Computed values

[r2SCAN] YAu2Al2 [I4/mmm]: density of states within about 0.2 eV of the Fermi level = 0.471 states/eV per atom
[optB88-vdW] Hf2Ni4ZnAl [P-3m1]: density of states within about 0.2 eV of the Fermi level = 0.651 states/eV per atom